Computed values

Task: estimate the r²SCAN result for orthorhombic strontium iridium silicide SrIrSi$_{2}$(001) surface [Cmcm, #63] (outermost layer SrIrSi$_{2}$, subsurface SrIrSi$_{2}$).
Answer: tensile surface stress averaged over directions 2.8 N/m